* gas-phase proton-transfer reaction GaF2I + HI → GaFI2 + HF: PBE0-D3(BJ)//ωB97X-D3(BJ) reaction enthalpy at 298 K -50.9 kJ/mol
* P42/nmc tetragonal Hf0.25Zr0.75O2, Ga on 12.5% of cation sites, compensating O vacancies on 3.12% of O sites, stress-free, one quasi-random Zr21Hf7Ga4O62 cell: LDA (remark: not checked against measurements; the tetragonal cell is distorted, and is tetragonal only on average) shortest edge of the pseudocubic cell 5.009 Å, middle edge of the pseudocubic cell 5.034 Å, longest edge of the pseudocubic cell 5.091 Å
* HF adsorbed on Al/Cu-terminated η2-CuAl(001) (axes b < c < a): rev-vdW-DF2 (remark: this method missed its lab check on binding energies) harmonic free energy of adsorption at 10 Pa (200 °C) 0.59 eV, harmonic free energy of adsorption at 10 Pa (300 °C) 0.81 eV, harmonic free energy of adsorption at 10 Pa (400 °C) 1.02 eV
* amorphous multicomponent oxide with In, Ga and Zn cations in a mole ratio of 1:4:1, O atom (bonded to 3 Ga; 3.78 Å from the defect) at an O vacancy holding two H (charge 0; as two H on metals; the missing O was bonded to 3 Ga and 1 Zn; nearest metals Ga at 1.7 Å, Ga at 2.0 Å, Ga at 2.4 Å, Zn at 2.7 Å and Ga at 3.5 Å): r2SCAN (remark: such values missed their lab check; a learned potential made the glass) quadrupole coupling C_Q of ¹⁷O 6.02 MHz, field-gradient asymmetry η 0.51
* tetragonal rutile SnO2, yttrium incorporated on the tin sublattice, net spin 2 μB at charge +1 and 1 μB at charge 0: DD-r2SCAN (remark: such values missed their lab check) effective phonon energy (charge +1, along the +1/0 configuration coordinate) 25 meV, relaxation energy (charge 0, from the geometry of charge +1) 1.41 eV, Huang Rhys factor (charge 0, from the geometry of charge +1) 43, effective phonon energy (charge 0, along the +1/0 configuration coordinate) 29 meV, emission width at 0 K (electron capture at charge +1) 0.53 eV
* isolated Sn adatom at the B-type step (triangular microfacet) on Ru(0001): transition-state theory on RPBE with PBEsol's prefactor (remark: the same calculation in r2SCAN+rVV10 missed its lab check on barriers) rate per path of hopping on the terrace (25 °C) 2.4e+10 s⁻¹, rate per path of hopping on the terrace (100 °C) 5.4e+10 s⁻¹
* cubic Y2O3, pair made of hafnium incorporated on the yttrium sublattice and germanium incorporated on the yttrium sublattice, charge -1, spin 1/2, on the Y site with 6 O at a mean 2.28 Å and the Y site with 6 O at a mean 2.28 Å, about C1 symmetry, nucleus: O with 1 Ge at 1.95 Å and 3 Y at 2.26 to 2.37 Å, 1.95 Å from the atom with the most spin: HSE06 principal ¹⁷O hyperfine value (smallest in size) 1.48 MHz, principal ¹⁷O hyperfine value (middle in size) 1.62 MHz, principal ¹⁷O hyperfine value (largest in size) -18.8 MHz, core-polarization part of the isotropic ¹⁷O hyperfine coupling 4.84 MHz
* fluorine-terminated silicon (100) in the 2×1 reconstruction (one F at each end of every dimer), one impact of a neutral 5 eV F atom, incident along the normal, on a line that passes 1.31 Å from Si 2.5 Å below the top and 0.63 Å from Si 3.9 Å below the top, slab at 0 K: r2SCAN molecular dynamics (remark: one trajectory, not a mean) kinetic energy of the atoms that stay (at the run's end, after 280 fs) 3.54 eV, gain in potential energy (at the run's end, after 280 fs) 0.57 eV, energy carried off by the damping that stands for the surrounding solid (at the run's end, after 280 fs) 0.84 eV
* excess chlorine atom in a-W36Si14N50, mean over cells, without zero-point energy: PBEsol on rescaled r2SCAN geometries (remark: not checked against measurements; a cell of the glass isn't fully settled; a site's energy may be too low, if the glass itself settled; a most stable site has a host atom moved to another place, and a lower one may have been missed; a learned potential made the glass) solution energy at the most stable site (per atom, from Cl2 gas) -1.19 eV
* gas-phase proton-transfer reaction SiHCl2NH2 + NH3 → SiHCl(NH2)2 + HCl: ωB97X-D3(BJ) Si-N distance (new bond in the first product) 1.70 Å, Si-N Mayer bond order (new bond in the first product) 1.23, Hirshfeld charge on the Si in the first product 0.41 e, H-Cl distance (new bond in the second product) 1.28 Å, H-Cl Mayer bond order (new bond in the second product) 0.99
* beta-Si3N4 in No. 176, pair made of oxygen incorporated on the nitrogen sublattice and boron incorporated on the silicon sublattice, on the N site with 3 Si neighbours at a mean 1.74 Å, net spin 1 μB at charge -1 and 0 μB at charge -2, in a metastable form at charge -1: HSE06 (remark: one charge is never the lowest (negative U); the pair isn't bound at some charges; such barriers missed their lab check, and real ones can be far lower) classical capture barrier from the configuration-coordinate curves (electron capture at charge -1) 0.00 eV, Marcus capture barrier (electron capture at charge -1) 0.00 eV, Marcus capture barrier (hole capture at charge -2) 0.81 eV
* germanium (100) surface in the 2×1 reconstruction with one bromine atom at each end of every dimer, etch step (*Ge)2(*GeBr)GeBr + HF(g) → (*Ge)2(*GeBr)GeF + HBr(g) (HF replacing Br), 1.28 nm² cell: HSE06-D3(BJ)//r2SCAN+rVV10 with a CCSD(T) cluster correction (remark: r2SCAN+rVV10 missed its lab check on barriers) activation barrier (from the adsorbed state) 1.44 eV, transition-state energy (relative to the separated reactants) 1.30 eV, reverse barrier (from the adsorbed products) 0.88 eV, overall barrier (largest rise from any state to a later one, desorption included) 1.44 eV